r2SCAN gives Mg$_{2}$STe$_{4}$Zn$_{3}$ (No. 160) (remark: without LO-TO splitting) a highest phonon wavenumber at q = 0 (without LO–TO splitting) of 361 1/cm. AM05 gives Ag$_{3}$KSe$_{4}$Zr (No. 215) (-0.8% [110] uniaxial strain) an energy difference ΔE with respect to the unstrained lattice of 0.048 meV/atom and a uniaxial stress (tension positive) of -0.058 GPa.